DFT results

Formula & Space group & Method & Zero-frequency electronic refractive index & High-frequency dielectric constant & Index of refraction at 589 nm & Long-wavelength refractive-index anisotropy & Optical birefringence at 589 nm & E_onset (direct absorption, α = 1/μm) [eV] \\
\hline
monoclinic Rb₃Nd₂SmTe₆ & C2/m, no. 12 & r2SCAN+rVV10 shifted to the HSE06 gap & 2.48 & 6.16 & 2.81 & 0.168 & 0.318 & 2.66 \\